Computed values

r²SCAN with HSE06 band edges run on HfSi in contact with Ga2AsP (110) (remark: this method failed a lab check: a barrier's change between two contacts on one III–V crystal; this method failed a lab check: a barrier's change between two nitrides or other such compounds on Si or Ge) finished: electron barrier = 0.96 eV, hole barrier = 0.85 eV
r²SCAN+rVV10 run on Co2Al9 (001)/NiSb2 (101) interface finished: work of separation = 2.04 J/m², shortest distance across = 2.41 Å, contact potential = -0.26 eV
r²SCAN+rVV10 with HSE06 band edges run on SrAu2O4 (112)/SrMg2As2 (10-11) finished: valence offset (film less substrate) = -1.55 eV, conduction offset (film less substrate) = -0.28 eV
r²SCAN+rVV10 run on Cu (100) contact to single-layer WSSe (Se side down) finished: unrelaxed work of separation = 0.836 J/m², spacing = 2.481 Å, work function of the contact = 4.664 eV, change of vacuum level on adding the sheet = 0.196 eV
r²SCAN run on VPd2 on AlGaN2(000-1) finished: interface energy = 1.32 J/m²
r²SCAN run on Mg3La in contact with 4H-SiC (0001) finished: interface energy = 1.08 J/m²
r²SCAN run on YPb3 in contact with GaN (10-10) finished: interface energy = 0.32 J/m²
r²SCAN+rVV10 with HSE06 band edges run on F-43m AlP(110) on P63/m LaBr3(11-20) finished: valence offset (film less substrate) = 2.04 eV, conduction offset (film less substrate) = -0.10 eV
r²SCAN with HSE06 band edges run on amorphous HfSiO4 covered by crystalline Ta3TiN4, with 4.5 O/nm² at the interface (remark: a learned potential made the glass; doubtful) finished: hole barrier = 3.456 eV
r²SCAN+rVV10 with HSE06 band edges run on Sb2AsS2 (20-1)/FeAs2 (001) finished: valence offset (film less substrate) = 0.38 eV, conduction offset (film less substrate) = -0.34 eV
r²SCAN run on amorphous ZrO2 covered by crystalline V3TaC4, with 4.5 O/nm² at the interface (remark: a learned potential made the glass; this method failed its lab check) finished: effective work function = 3.850 eV
r²SCAN+rVV10 with HSE06 band edges run on F-43m BeTe(110) on R-3m RbSmS2(0001) (remark: 4f levels left out) finished: valence offset (film less substrate) = -1.77 eV, conduction offset (film less substrate) = -2.47 eV
r²SCAN+rVV10 with HSE06 band edges run on film of Ta (100) on GeAsSe (001) (remark: this method failed a lab check: a barrier's change between two metals on one substrate) finished: electron barrier = 1.21 eV, hole barrier = 1.06 eV
r²SCAN+rVV10 run on Gd2O3 (110)/BeSe (110) interface finished: work of separation = 1.89 J/m², shortest distance across = 1.53 Å, interface dipole = -3.35 eV
r²SCAN+rVV10 run on Ta2C (10-10)/RuSi (100) interface finished: shortest distance across = 2.44 Å, interface dipole = -0.50 eV
r²SCAN run on amorphous HfO2 covered by InSn (remark: a learned potential made the glass) finished: work function of the parted electrode = 4.024 eV, unrelaxed work of separation = 0.474 J/m²